First-principles data

As measured, Ge2Se3 (amorphous) has a shear modulus of 8.86 GPa (glass, listed for glass transition range). When Ge2Se3 (R-3m) is calculated with r²SCAN+rVV10, the rigidity modulus is 13 GPa and the Young's modulus of elasticity is 35 GPa.

We ran ensemble Monte Carlo (on r²SCAN's valleys corrected by HSE06) on Al2GaN3 (Cmc2_1) (bands: hse06, direction: fastest, kelvin: 300, field: 300, length: 50) and found that its mean electron velocity over the first 50 nm of travel (E = 300 kV/cm) is 2.51 10⁷ cm/s and its electron mobility parallel to the electric field (Monte Carlo) is 1100 cm² V⁻¹ s⁻¹.